Zr$_2$TaNb$_5$N$_5$ (Pmm2), antimony dopant on a niobium site (site 4 of 5), 1 in 10
functional: PET-MAD-S 1.6 (machine-learned potential)
substitutional energy: 4.29 eV

hcp metallic lead (P6$_3$/mmc), (10$\bar{1}$0) facet, 9.0 Å film
functional: LDA
DOS within ~0.2 eV of E$_F$: 0.584 states/eV per atom

HfZrTiSnS$_8$, freestanding sheet
functional: GGA-PBEsol
electron band mass: 0.39 mₑ

brucite H$_2$MgO$_2$ (P$\bar{3}$m1), freestanding sheet, 1 layer
functional: r2SCAN+rVV10
IP: 4.80 eV

chalcopyrite copper indium selenide, (110) facet, 4.1 Å film
functional: GGA-PBEsol
γ$_{surf}$: 0.36 J/m2

Ca3SSe2 (P-6m2), (11-20) surface, 8.2 Å film
functional: HSE06@PBE
IP: 5.48 eV

NdMn6Ge6 (P6/mmm)
functional: GGA-PBE
DOS within ~0.4 eV of E$_F$: 0.893 states/eV per atom
spin polarization near the Fermi level: 37.55 %
max. atomic spin moment m$_s$: 2.785 μB

Li$_2$TaNbO$_6$ (R3), neutral niobium monovacancy, 40-atom cell, from the pure elements
functional: WC
remark: doubtful: it includes the strain energy of another functional's geometry
E$_f$: 17.71 eV